{"formula": "SiH3(NMe2) adsorbed on dried amorphous SiO2, with strained, exposed Si and 1.4 free OH per nm²", "case": "coverage 0.69 per nm², intact", "xc": "r²SCAN+rVV10", "remark": "this method missed its lab check; one small patch, and a learned potential made the glass; the surface is metastable, as it has a lower form; at best metastable, as a reacted form is lower in r2SCAN+rVV10", "adsorption energy, defined as E(adsorbate/surface) − E(surface) − E(free adsorbate) [eV]": -1.77}
{"formula": "bare Mo(110)", "case": "inhibitor layer of 1,2,4-triazole (bound by triazole → C2H3N3*), 1.54 nm² cell, 0.7 molecules per nm²", "xc": "r²SCAN+rVV10", "electron work function [eV]": 4.41}
{"formula": "H_i defect in amorphous In-Zn oxide, cation ratio In:Zn = 1:2", "xc": "HSE06 (relaxed in HSE06)", "remark": "a learned potential made the glass; probably too shallow; leaves out levels buried in the valence band; some of its traps are shallow in r2SCAN, and may ionise in a larger cell", "σ of the occupied KS level of H over sites, charge -1 [eV]": 0.24}
{"formula": "solid Sn(C8H15N2)2 (C8H15N2 has SMILES CC(C)(C)N=C1CCC[N-]1)", "case": "P21/c molecular crystal with 4 formula units in the primitive unit cell", "xc": "rev-vdW-DF2", "ρ [g/cm3]": 1.481, "lattice constant along the unique axis [Å]": 18.808}
{"formula": "Cl at C's lattice site in an m-HfO2(001) stack between Ti3AlC(001) electrodes", "case": "0.8 Å into the electrode, measured from interface 1, bonded to 6×Ti, 7.5×10¹³/cm²", "xc": "r2SCAN", "remark": "one site in one model; the defect moves or rebonds away from this site", "shortest bond length of the Cl atom, to Ti [Å]": 2.31}
{"formula": "intermetallic Al3Sc", "sg": "Pm-3m, no. 221", "case": "Ir diffusion by exchange with a vacancy, at an Al lattice site with a paired Al vacancy, rich limits bounded by the pure elements or by spontaneously forming vacancies, no competing compounds included", "xc": "RPBE on r²SCAN geometries", "remark": "the same calculation in r2SCAN missed its lab check; diffusion in real samples may be far faster", "activation energy of diffusion with equilibrium vacancies, Al-rich [eV]": 3.11, "activation energy of diffusion with equilibrium vacancies, Sc-rich [eV]": 2.53}
{"formula": "4H-SiC", "sg": "P6_3mc, no. 186", "case": "B incorporated on the C sublattice, 4H polytype, charge 0, spin 1/2, on the quasi-cubic site of C, about C1 symmetry, nucleus: C with 4 Si at 1.89 to 1.91 Å, 3.06 Å from the atom with the most spin, mean of 2 alike", "xc": "HSE06", "¹³C hyperfine tensor eigenvalue with the smallest absolute value [MHz]": 6.00, "intermediate-magnitude principal value of the ¹³C hyperfine tensor [MHz]": 6.13, "largest-magnitude principal value of the ¹³C hyperfine tensor [MHz]": 39.0, "core spin-polarisation contribution to the ¹³C Fermi contact term [MHz]": -12.3}
{"formula": "gas-phase reaction Ge(dmap)2 + H2O → Ge(OH)(dmap) + Hdmap", "case": "dmap: 1-dimethylamino-2-propoxo", "xc": "r²SCAN-D4//PBE0-D3(BJ)", "remark": "not checked against measurements", "reaction enthalpy at 298 K [kJ mol⁻¹]": 25.6}
{"formula": "gaseous AlMe3(NH3)⁺", "case": "doublet, cation of: amminetrimethylaluminium", "xc": "ωB97X-D3(BJ)", "max. bond angle C-Al-N [deg]": 107}
{"formula": "scission of surface-bound Al(C2H5)2I into surface-bound Al(C2H5)I and C2H5 on the Al termination of θ-CuAl2(001)", "xc": "RPBE//rev-vdW-DF2", "activation energy from the adsorbed reactant [eV]": 0.45, "transition-state energy referenced to the vapor-phase reactant [eV]": -0.10}
{"formula": "a-HfO2 (6.7 OH/nm²)", "case": "reaction O-H* + HfCp2Cl2 → O-Hf(C5H5)Cl2* + CpH (HfCp2Cl2 = dichlorobis(cyclopentadienyl)hafnium) at a full inhibitor layer of bis(dimethylamino)dimethylsilane (bound by SiMe2(NMe2)2 + H* → SiC4H12N* + C2H7N; 1.7 per nm²), less one molecule per cell,, 1.19 nm² periodic slab model", "xc": "optB88-vdW//r²SCAN+rVV10", "remark": "not checked against measurements; one patch of a glass that a learned potential made", "energy change of reaction from isolated reactants to adsorbed products [eV]": -1.62, "net reaction energy with reactants and products at infinite separation [eV]": -0.84}
{"formula": "CHCOH adsorbate on Ir(211)", "xc": "RPBE//rev-vdW-DF2", "remark": "the same calculation in rev-vdW-DF2 missed its lab check", "energy of adsorption (negative = exothermic) [eV]": -3.06, "formation energy relative to CH4(g), H2O(g) and H2(g) [eV]": 2.58}
{"formula": "interstitial In atom in amorphous hydrogenated silicon carbonitride, a-SiCN:H, containing 39 at.% H", "case": "total cell charge 0, mean over cells of the lowest-energy site", "xc": "r2SCAN", "remark": "this method missed its lab check; the glass is a bond-switching model", "d_min(In–X), X = any neighbouring atom [Å]": 2.48}
{"formula": "amorphous Ga-Zn oxide (Ga:Zn = 1:2)", "case": "Zn atom (bonded to 4 O; 3.65 Å from the defect) at an O vacancy holding one H (charge +1; as H on metal; the missing O was bonded to 2 Ga and 1 Zn; nearest metals Ga at 1.8 Å, Zn at 1.9 Å, Zn at 2.5 Å, Ga at 3.2 Å and Zn at 3.6 Å)", "xc": "r2SCAN", "remark": "not checked against measurements; a learned potential made the glass; includes a lasting rearrangement of the glass; without the cell's charged background, about 0.2 eV higher per unit of positive charge; with the core hole its sign may differ", "initial-state contribution to the Zn 1s binding energy shift from the average over Zn atoms in the defect-free film [eV]": 0.10, "initial-state ΔBE(Zn 1s) vs. the same atom without the defect [eV]": -0.13}
{"formula": "gaseous TaF4(OSiMe3)", "case": "name: tetrafluoro(trimethylsiloxo)tantalum", "xc": "ωB97M-V without VV10//ωB97X-D3(BJ)", "remark": "not checked against measurements", "α_iso (static, electronic) [Å3]": 15.4}
{"formula": "bare (110)-oriented tungsten surface", "case": "ordered monolayer of the carboxylic acid C19H38O2 (R-COOH → RCOO* + ½ H2, R = octadecyl), 4.72 × 10¹⁴ molecules/cm², 1 per cell", "xc": "BEEF-vdW on rev-vdW-DF2 geometries", "remark": "this kind of calculation missed its lab check; such changes were mostly too negative", "ΔWF upon coating [eV]": -2.10}
{"formula": "vanadium on W's site in free-standing monolayer 2H-WSe2", "xc": "r²SCAN+rVV10", "stable charge state at midgap Fermi level [e]": -1}
{"formula": "pristine NiAl (110) facet", "case": "O atom (in C5MoO5; bonded to C; one of 5 alike) of reacted Mo(CO)6 (split into C5MoO5 (on Al and Ni) and CO (on Ni)), areal coverage of 1.08 per square nanometer", "xc": "RPBE ΔSCF on r²SCAN+rVV10 geometries", "remark": "its lab check passed, but had no case like this; other products may be lower", "O 1s binding energy (referenced to the Fermi level, calibrated to one measured line) [eV]": 532.41}
{"formula": "zinc-blende GeSi", "sg": "F-43m", "case": "Sn on Si's site, ordered model, neutral, 1e20 defects/cm³", "xc": "PBEsol (partly with r²SCAN force constants) + T-matrix and Boltzmann transport", "remark": "the same calculation in r2SCAN missed its lab check; the real, disordered material conducts heat much less well", "average phonon-defect scattering rate at 0.5 THz due to force-constant changes only [ns⁻¹]": 0.0015, "average phonon-defect scattering rate at 1 THz due to force-constant changes only [ns⁻¹]": 0.027, "average phonon-defect scattering rate at 1.5 THz due to force-constant changes only [ns⁻¹]": 0.20, "average phonon-defect scattering rate at 2 THz due to force-constant changes only [ns⁻¹]": 2.8, "average phonon-defect scattering rate at 3 THz due to force-constant changes only [ns⁻¹]": 31, "average phonon-defect scattering rate at 4 THz due to force-constant changes only [ns⁻¹]": 18}
{"formula": "amorphous In-Zn oxide (In:Zn = 1:3)", "case": "O atom (bonded to 1 In and 3 Zn; 3.47 Å from the defect) at an O vacancy (charge 0; the missing O was bonded to 1 In and 3 Zn; nearest metals Zn at 1.7 Å, Zn at 1.8 Å, In at 2.0 Å, Zn at 2.4 Å and In at 3.3 Å)", "xc": "HSE06 on r²SCAN geometries", "remark": "such values missed their lab check; a learned potential made the glass", "¹⁷O NMR quadrupolar coupling parameter C_Q [MHz]": -1.75}
{"formula": "electron-impact ion-pair formation from gas-phase RhH(OAc)2 yielding RhH(OAc)⁺ and OAc⁻", "xc": "ωB97M-V//ωB97X-D3(BJ)", "remark": "not checked against measurements", "thermochemical threshold Eth(0 K) [eV]": 8.80}
{"formula": "amorphous 2:1:1 indium-gallium-zinc oxide", "case": "O atom (bonded to 3 In; 3.80 Å from the defect) at an O vacancy holding two H (charge +2; as one H on metal and a hydroxyl; the missing O was bonded to 2 In and 2 Zn; nearest metals Zn at 1.9 Å, In at 2.2 Å, In at 2.2 Å, Zn at 2.6 Å and Zn at 3.5 Å)", "xc": "r2SCAN", "remark": "such values missed their lab check; a learned potential made the glass", "¹⁷O NMR quadrupolar coupling parameter C_Q [MHz]": 4.60, "electric field gradient asymmetry parameter": 0.73}
{"formula": "amorphous indium gallium oxide with an atomic In:Ga ratio of 3:1", "case": "In atom (bonded to 6 O; to 7 O without the defect; 3.95 Å from the defect) at interstitial H (charge +1; as a hydroxyl; nearest metals In at 2.5 Å, In at 2.7 Å, In at 2.7 Å, Ga at 2.8 Å and Ga at 2.9 Å)", "xc": "r2SCAN", "remark": "not checked against measurements; a learned potential made the glass; includes a lasting rearrangement of the glass; without the cell's charged background, about 0.2 eV higher per unit of positive charge; with the core hole its sign may differ", "initial-state contribution to the In 1s binding energy shift from the average over In atoms in the defect-free film [eV]": 0.15, "initial-state ΔBE(In 1s) vs. the same atom without the defect [eV]": 0.01}
{"formula": "zinc-blende InP", "sg": "F-43m", "case": "interstitial Ru, in the lowest form on its migration path", "xc": "HSE06", "remark": "a rival form or path lies close; the same calculation in r2SCAN missed its lab check", "lowest principal elastic dipole moment at charge 0 (positive sign: defect expands the lattice) [eV]": 2.8, "intermediate principal elastic dipole component, charge 0 (sign convention: positive = expansive) [eV]": 2.8, "largest principal value of the elastic dipole tensor in charge state 0 (positive for lattice expansion) [eV]": 9.7}